## interstitial O in a stack of amorphous SiO2 between TiN(001) electrodes with 1.7 more O per nm², 2.0 Å from the electrode's outer plane at interface 1, 8.6×10¹³ per cm²
GGA-PBEsol results
remark: one site in one model
defect-to-electrode electron transfer (Bader charge analysis): -1.05
QTAIM atomic charge of O: -1.23 e

## V_O in an a-Al<sub>2</sub>O<sub>3</sub> stack with Mo(110) electrodes on both sides and 6.2 excess O/nm², 1.2 Å from the outermost atomic plane of the electrode at interface 1, coordinated by 1 Al and 3 Mo, 8.9×10¹³ cm⁻²
LAK results
remark: one site in one model
defect-to-electrode electron transfer (Bader charge analysis): 1.07

## Mg at Zr's lattice site in an m-ZrO<sub>2</sub>(010) stack between TiN(001) electrodes, excess O 5.5 nm⁻², 3.2 angstrom from the electrode's outer atomic plane at interface no. 1, inside monoclinic ZrO<sub>2</sub>, bonding partners 7 O, 9.2×10¹³ per square centimetre
r²SCAN results
remark: one site in one model
defect-to-electrode electron transfer (Bader charge analysis): -0.87
d(Mg–O), shortest bond of the Mg atom: 1.99 Å
QTAIM atomic charge of Mg: 1.77 e

## interstitial H in a stack of monoclinic HfO2(010) between W(110) electrodes with 5.6 more O per nm², 1.3 Å from the electrode's outer plane at interface 1, 9.4×10¹³ per cm²
LAK results
remark: one site in one model
defect-to-electrode electron transfer (Bader charge analysis): -0.52
QTAIM atomic charge of H: -0.56 e

## interstitial O in a stack of amorphous Al2O3 between TaN(001) electrodes with 4.8 more O per nm², 1.7 Å from the electrode's outer plane at interface 1, 8.0×10¹³ per cm²
HSE results
remark: one site in one model
defect-to-electrode electron transfer (Bader charge analysis): -1.06
QTAIM atomic charge of O: -1.37 e

## N on O's site in a stack of orthorhombic Hf0.5Zr0.5O2 between TiN(111) electrodes, 1.1 Å from the electrode's outer plane at interface 1, at a site bonded to 3 Ti + 1 Zr, 6.3×10¹³ per cm²
GGA-PBEsol results
remark: one site in one model
defect-to-electrode electron transfer (Bader charge analysis): -0.08
QTAIM atomic charge of N: -1.58 e

## V_O defect in the Ti<sub>3</sub>AlC(001)–m-HfO<sub>2</sub>(001)–Ti<sub>3</sub>AlC(001) sandwich, 2.0 Å from the outermost atomic plane of the electrode at interface 1, coordinated by 2 Hf and 1 Ti, 7.5×10¹³ cm⁻²
HSE results
remark: one site in one model; includes a false magnetism of the electrode
defect-to-electrode electron transfer (Bader charge analysis): 0.22

## Si at Hf's lattice site in an m-HfO<sub>2</sub>(010) stack between TiN(001) electrodes, excess O 7.5 nm⁻², 3.4 angstrom from the electrode's outer atomic plane at interface no. 1, inside monoclinic HfO<sub>2</sub>, bonding partners 7 O, 9.4×10¹³ per square centimetre
HSE results
remark: one site in one model; the defect moves or rebonds away from this site
defect-to-electrode electron transfer (Bader charge analysis): 0.01
QTAIM atomic charge of Si: 3.30 e